DFT results

According to G0W0 from r2SCAN, Sr2CaMgSn2 (P-4m2) (start: r²SCAN) has a smallest direct energy gap from single-shot GW with r²SCAN orbitals and eigenvalues of 0.93 eV and a ΔEg (direct minus fundamental, G0W0 from r²SCAN) of 0.20 eV.
According to G0W0 from r2SCAN, LiSrSb (Pnma) (start: r²SCAN) has a smallest direct energy gap from single-shot GW with r²SCAN orbitals and eigenvalues of 1.59 eV and a ΔEg (direct minus fundamental, G0W0 from r²SCAN) of 0.00 eV.
According to G0W0 from r2SCAN, hexagonal lanthanum oxysulfide (start: r²SCAN) has a smallest direct energy gap from single-shot GW with r²SCAN orbitals and eigenvalues of 5.39 eV and a ΔEg (direct minus fundamental, G0W0 from r²SCAN) of 0.70 eV.
At the G0W0 from r2SCAN level, double perovskite Ba2LuSbO6 (start: r²SCAN) shows a smallest direct energy gap from single-shot GW with r²SCAN orbitals and eigenvalues of 6.01 eV and a ΔEg (direct minus fundamental, G0W0 from r²SCAN) of 0.00 eV.
At the G0W0 from r2SCAN level, Cs2TiN2 (Ibam) (start: r²SCAN) shows a smallest direct energy gap from single-shot GW with r²SCAN orbitals and eigenvalues of 2.40 eV and a ΔEg (direct minus fundamental, G0W0 from r²SCAN) of 0.23 eV.
According to G0W0 from r2SCAN, LiMo2Te4F (P6_3/mmc) (start: r²SCAN) has a smallest direct energy gap from single-shot GW with r²SCAN orbitals and eigenvalues of 1.45 eV and a ΔEg (direct minus fundamental, G0W0 from r²SCAN) of 0.13 eV.
According to G0W0 from r2SCAN, BaCdAsH (P3m1) (start: r²SCAN) has a smallest direct energy gap from single-shot GW with r²SCAN orbitals and eigenvalues of 1.77 eV and a ΔEg (direct minus fundamental, G0W0 from r²SCAN) of 0.00 eV.
At the G0W0 from r2SCAN level, Ag2AlBSe4 (I-4) shows a smallest direct energy gap from single-shot GW with r²SCAN orbitals and eigenvalues of 2.63 eV and a ΔEg (direct minus fundamental, G0W0 from r²SCAN) of 0.03 eV.
According to G0W0 from r2SCAN, CaMgP2Se6 (R3) has a smallest direct energy gap from single-shot GW with r²SCAN orbitals and eigenvalues of 3.74 eV and a ΔEg (direct minus fundamental, G0W0 from r²SCAN) of 0.00 eV.
According to G0W0 from r2SCAN, LiGeSbTe3 (P3m1) (start: r²SCAN) has a smallest direct energy gap from single-shot GW with r²SCAN orbitals and eigenvalues of 1.16 eV and a ΔEg (direct minus fundamental, G0W0 from r²SCAN) of 0.07 eV.
According to G0W0 from r2SCAN, chalcopyrite magnesium germanium arsenide (start: r²SCAN) has a smallest direct energy gap from single-shot GW with r²SCAN orbitals and eigenvalues of 1.69 eV and a ΔEg (direct minus fundamental, G0W0 from r²SCAN) of 0.00 eV.
Measurements on GaAs (F-43m) find a band gap of 1.42 eV (300 K, bulk). At the G0W0 from r2SCAN level, gallium(III) arsenide (GaAs) shows a smallest direct energy gap from single-shot GW with r²SCAN orbitals and eigenvalues of 1.44 eV and a ΔEg (direct minus fundamental, G0W0 from r²SCAN) of 0.00 eV.
At the G0W0 from r2SCAN level, ordered Ga0.75Al0.25Se (P3m1) (start: r²SCAN) shows a smallest direct energy gap from single-shot GW with r²SCAN orbitals and eigenvalues of 2.45 eV and a ΔEg (direct minus fundamental, G0W0 from r²SCAN) of 0.21 eV.
When Sc2O3 (Ia-3) is measured, the band gap is 5.9 eV (single crystal). At the G0W0 from r2SCAN level, scandia (Sc2O3) (R-3c) shows a smallest direct energy gap from single-shot GW with r²SCAN orbitals and eigenvalues of 6.98 eV and a ΔEg (direct minus fundamental, G0W0 from r²SCAN) of 0.15 eV.
At the G0W0 from r2SCAN level, SrHF (Pnma) (start: r²SCAN) shows a smallest direct energy gap from single-shot GW with r²SCAN orbitals and eigenvalues of 7.53 eV and a ΔEg (direct minus fundamental, G0W0 from r²SCAN) of 0.19 eV.
According to G0W0 from r2SCAN, RbSeO2F (Cc) has a smallest direct energy gap from single-shot GW with r²SCAN orbitals and eigenvalues of 5.99 eV and a ΔEg (direct minus fundamental, G0W0 from r²SCAN) of 0.00 eV.
According to G0W0 from r2SCAN, Rb3GeS3 (C2/m) (start: r²SCAN) has a smallest direct energy gap from single-shot GW with r²SCAN orbitals and eigenvalues of 4.35 eV and a ΔEg (direct minus fundamental, G0W0 from r²SCAN) of 0.07 eV.
According to G0W0 from r2SCAN, HgAsO3 (P-31m) (start: r²SCAN) has a smallest direct energy gap from single-shot GW with r²SCAN orbitals and eigenvalues of 3.86 eV and a ΔEg (direct minus fundamental, G0W0 from r²SCAN) of 0.50 eV.
At the G0W0 from r2SCAN level, MgGa2I4 (C2/m) (start: r²SCAN) shows a smallest direct energy gap from single-shot GW with r²SCAN orbitals and eigenvalues of 3.45 eV and a ΔEg (direct minus fundamental, G0W0 from r²SCAN) of 0.17 eV.
When SnS2 (P-3m1) is measured, the smallest direct gap is 2.88 eV (CdI2 type, single crystal, forbidden direct transitions, optical absorption). At the G0W0 from r2SCAN level, 2H-tin(IV) sulfide (start: r²SCAN) shows a smallest direct energy gap from single-shot GW with r²SCAN orbitals and eigenvalues of 2.96 eV and a ΔEg (direct minus fundamental, G0W0 from r²SCAN) of 0.37 eV.
According to G0W0 from r2SCAN, CsV3O6(SeO3)(TeO3) (P63) (start: r²SCAN) has a smallest direct energy gap from single-shot GW with r²SCAN orbitals and eigenvalues of 4.38 eV and a ΔEg (direct minus fundamental, G0W0 from r²SCAN) of 0.00 eV.
At the G0W0 from r2SCAN level, NaAsP2Se3S3 (R3) (start: r²SCAN) shows a smallest direct energy gap from single-shot GW with r²SCAN orbitals and eigenvalues of 2.98 eV and a ΔEg (direct minus fundamental, G0W0 from r²SCAN) of 0.48 eV.
According to G0W0 from r2SCAN, InHfTaN4 (Ima2) (start: r²SCAN) has a smallest direct energy gap from single-shot GW with r²SCAN orbitals and eigenvalues of 1.70 eV and a ΔEg (direct minus fundamental, G0W0 from r²SCAN) of 0.00 eV.
According to G0W0 from r2SCAN, CsLi2PS4 (I-42m) has a smallest direct energy gap from single-shot GW with r²SCAN orbitals and eigenvalues of 4.66 eV and a ΔEg (direct minus fundamental, G0W0 from r²SCAN) of 0.11 eV.